DFT results

## Ta2Co2AlSb [I-42d], neutral Co vacancy, 24-atom cell
HSE06 results
calculated widest gap near the Fermi level: 0.568 eV
calculated gap between filled and empty levels: 0.000 eV

## rhombohedral Sr$_{2}$CuO$_{2}$At [No. 166]
r2SCAN results
calculated widest gap near the Fermi level: 2.672 eV
calculated gap between filled and empty levels: 2.672 eV

## trigonal SrSiV$_{2}$O$_{8}$ [No. 147]
r2SCAN0 results
calculated widest gap near the Fermi level: 5.541 eV
calculated gap between filled and empty levels: 5.541 eV

## InGaP2 [P-4m2]
LDA results
calculated widest gap near the Fermi level: 0.699 eV
calculated gap between filled and empty levels: 0.699 eV
observed: InGaP2 (phase not stated): band gap = 1.8 eV

## tetragonal LiAg$_{2}$SbS$_{4}$ [No. 82]
B1WC results
calculated widest gap near the Fermi level: 1.802 eV
calculated gap between filled and empty levels: 1.802 eV

## tetragonal Li$_{2}$InAlSe$_{4}$ [No. 121]
r2SCAN+rVV10 results
calculated widest gap near the Fermi level: 2.053 eV
calculated gap between filled and empty levels: 2.053 eV

## cubic Ba$_{4}$PbSn$_{3}$O$_{12}$ [No. 229], point defect Ge$_\text{Sn}$, 1/6 substitution
r2SCANh results
remark: doubtful
calculated widest gap near the Fermi level: 1.171 eV

## monoclinic MgZn$_{3}$STe$_{3}$ [No. 6], point defect I$_\text{Te}$ (next to 2 Mg and 2 Zn), 1/12 substitution
mBEEF results
calculated widest gap near the Fermi level: 0.968 eV
calculated gap between filled and empty levels: 0.000 eV

## monoclinic HfS$_{3}$ [No. 11]
HSE06 results
calculated widest gap near the Fermi level: 1.977 eV
calculated gap between filled and empty levels: 1.977 eV
observed: optical gap = 1.95 eV (ZrSe3 type, diffuse reflectance spectroscopy)

## CaTiP2O8 [C2/m], neutral P vacancy, 36-atom cell
DD-r2SCANH results
calculated widest gap near the Fermi level: 4.811 eV
calculated gap between filled and empty levels: 4.811 eV
net spin moment of the cell: 1 μB
largest spin moment on one atom: 0.340 μB

## trigonal ScGa$_{4}$AlN$_{6}$ [No. 156], point defect Sc$_\text{Ga}^{×}$ (site 1 of 4), cell size N$_{atoms}$ = 36
HSE06 results
calculated widest gap near the Fermi level: 3.808 eV
calculated gap between filled and empty levels: 3.808 eV

## orthorhombic AlB$_{2}$P$_{2}$As [No. 36], point defect V$_\text{P}^{×}$ (next to 2 B), cell size N$_{atoms}$ = 72
HSE06 results
calculated widest gap near the Fermi level: 0.657 eV
calculated gap between filled and empty levels: 0.657 eV
net spin moment of the cell: 1 μB
largest spin moment on one atom: 0.310 μB